Simulation summary

Q: What does PBE give for Fe7Ni in Im-3m, No. 229 (+0.8% isotropic strain within the (111) plane)?
A: The unit-cell edge length a is 5.742 angstrom, the mass per unit volume is 7.888 g/cm3, the average nearest-neighbor distance is 2.467 angstrom, the shortest center-to-vertex distance in the Fe coordination polyhedron is 2.467 angstrom, the maximum first-shell bond length around iron is 2.493 angstrom and the ε⊥ (normal to the (111) plane) is -0.394 %.

Q: What does PBEsol give for PdNiSi2 in P21/m?
A: The heat of formation is -0.57 eV/atom.

Q: What does PBE give for Pb3S2Te in I4/mmm (remark: doubtful: it includes the strain energy of another functional's geometry)?
A: The heat of formation is -0.40 eV/atom.

Q: What does PBEsol give for AgCuAl2 in P-6m2, No. 187 (-1% isotropic strain within the (0001) plane) (remark: doubtful)?
A: The total energy per atom referenced to zero strain is 2.059 meV atom⁻¹.

Task: estimate the PBEsol result for ZrTiSi2 in Pmc2_1, No. 26 (+1% uniaxial strain parallel to [001]).
Answer: V/N 16.1 Å^3/atom

Task: estimate the PBEsol result for CoNi4Si10 in I4/mmm, No. 139 (-2% uniaxial strain parallel to [100]).
Answer: calculated VBM–CBM gap 0.00 eV

Measurements on TaC (cubic, Fm-3m) find a density of 14.5 g/cm³ (293 K).
Q: What does LDA give for TaC (tantalum carbide) in P-62m, No. 189?
A: The unit-cell edge length a is 5.214 angstrom, the cell parameter along the c axis is 2.974 angstrom, the mass per unit volume is 13.72 g/cm3, the average nearest-neighbor distance is 2.141 angstrom and the minimum pair distance r_min around Ta sites is 2.126 angstrom.

Task: estimate the PBEsol result for TiCrCo2Sb2 in R3m (+1% uniaxial strain along [11-20]).
Answer: calculated VBM–CBM gap 0.00 eV